transition-state theory on r²SCAN+rVV10 run on amorphous organosilicate dielectric (SiCOH) with a CH2 bridge fraction of 0.25 (model composition Si32C16O48H32), reaction Si-O + CH3OH → Si-OCH3 + H-O of one molecule with one Si-O bond, one representative site, d(Si–O) = 1.62 Å, ∠Si–O–Si = 143°, attacked Si bound to 3 O + 1 C, leaving O to 2 Si (remark: not checked against measurements; the glass is a bond-switching model; rough, as the saddle's unstable mode wasn't resolved; a higher saddle may lie on the way; no tunnelling or back reaction) finished: pre-exponential factor including the ZPE term at 25 °C (log10 of the value in s⁻¹) = 10.4, log₁₀ k (k in s⁻¹, from the reactant complex, 400 °C) = -6.7, reaction rate per bond at 400 °C in equilibrium with a gas reservoir at 1 bar (log10 of the value in s⁻¹) = -9.6, pre-exponential factor including the ZPE term at 400 °C (log10 of the value in s⁻¹) = 10.3, log₁₀ k (k in s⁻¹, from the reactant complex, 900 °C) = 0.5, reaction rate per bond at 900 °C in equilibrium with a gas reservoir at 1 bar (log10 of the value in s⁻¹) = -3.8
r²SCAN ΔSCF on r²SCAN+rVV10 geometries run on HfO2(-111) (monoclinic, hydroxylated, 2.3 terminal OH nm⁻² + 2.3 bridging OH nm⁻²), N atom (in C4H12GaN2; bonded to 2 C and Ga, and to Hf of the surface; one of 2 alike) of the adsorbed product of the step O-H* + Ga(NMe2)3 → O-Ga(NMe2)2* + HNMe2, adsorption density 0.76 nm⁻² (remark: not checked against measurements; the product may have lower forms) finished: core-level N 1s binding-energy shift (relative to N bonded to 2 C and Ga in gaseous Ga(NMe2)3) = 0.04 eV, initial-state part of the N 1s shift (relative to N bonded to 2 C and Ga in gaseous Ga(NMe2)3) = 1.26 eV, final-state (screening) part of the N 1s shift (relative to N bonded to 2 C and Ga in gaseous Ga(NMe2)3) = -1.22 eV
r2SCAN run on Ru in Fm-3m, under (001)[110] shear, all other stress components relaxed (remark: past the first instability in r2SCAN) finished: E_strain at shear strain γ = 7% = 52.8 meV per atom, E_strain at shear strain γ = 10.5% = 116.2 meV per atom, E_strain at shear strain γ = 14% = 198.9 meV per atom, E_strain at shear strain γ = 17.5% = 296.4 meV per atom, E_strain at shear strain γ = 21% = 403.3 meV per atom, E_strain at shear strain γ = 24.5% = 512.1 meV per atom
PBEsol on HSE06 geometries run on 4H-SiC in P63mc, vanadium (V, which isn't a vacancy) on Si's site next to interstitial C, 4H polytype, charge +2, spin 1/2, on the quasi-cubic site of Si, about Cs symmetry, nucleus: Si with 4 C at 1.87 to 1.90 Å, 4.09 Å from the atom with the most spin, mean of 2 alike finished: spin density integrated over the atom's Voronoi cell = 0.014 electrons
rev-vdW-DF2//r²SCAN+rVV10 run on Si0.5Ge0.5(100)-(2×1), with one Cl on each dimer atom, etch step (*Ge)(*Si)(*SiCl)GeCl + Cl(g) → (*Ge)(*SiCl)GeCl2 + *Si• (Cl• breaking the Ge-Si back bond, from the Ge side), at a site where one Ge atom starts bonded to Cl at 2.16, Si at 2.41, Si at 2.47, Ge at 2.44 Å, 1.22 nm² cell (remark: r2SCAN+rVV10 missed its lab check on barriers; its electronic state is in doubt; one random arrangement of the alloy; other bonds change too; semilocal DFT tends to lower or remove radicals' barriers; the saddle may be that of another motion) finished: barrier height above an intermediate = 0.29 eV, backward barrier from an intermediate = 1.31 eV, highest overall barrier between any state and a later state on the energy profile = 0.29 eV
HSE06 run on a Si vacancy near the interface of Al2O3 on Si(001), 4.6 Å into the Si from interface 1, the upper (001) face of Si against Al2O3, at a site bonded to 4 Si (remark: one site in one model) finished: total spin magnetisation in charge state +2 = 0.00 μ_B, nearest Si–Si spacing across the vacancy for q = +2 = 2.80 angstrom
PBEsol on HSE06 geometries run on ZrHfO4 in Pc, complex formed by Al at the Hf position and La at the Hf position (Al_Hf–La_Hf), polar orthorhombic phase, Hf and Zr in alternate (001) planes, charge -1, spin 1/2, about C1 symmetry, nucleus: La with 8 O at 2.21 to 2.95 Å, part of the defect, 2.6 Å from the atom with the most spin (remark: this charge is never the stable one) finished: spin density integrated over the atom's Voronoi cell = 0.011 electrons
harmonic transition-state theory on rev-vdW-DF2 run on the reaction Co(CH2CHCH2)(CO)3* → Co(CH2CHCH)(CO)3* + H* on Co/Si-terminated CoSi(100) precovered with 2.6 N(CH3)2 per nm², 1.56 nm² cell (remark: this method missed its lab check on clean surfaces' barriers; may be too fast, as any rise to the separated fragments isn't counted) finished: log10 of the reactive sticking probability at 300 °C, assuming no blocking by the layer = 0.0